Simulation summary

Task: estimate the r²SCAN+rVV10 result for the CuSb3(10-14) surface [R-3m].
Answer: work function 4.3 eV

Q: What does r²SCAN+D4 give for AlSiSe [R-3m]?
A: The formation energy is -0.6 eV/atom.

Task: estimate the r²SCAN+rVV10 result for NaGe3SbTe5 [R3m].
Answer: bulk modulus 39 GPa

Q: What does r²SCAN+U give for Mg3V4P6O24 [P-1]?
A: The calculated least direct gap is 1.69 eV.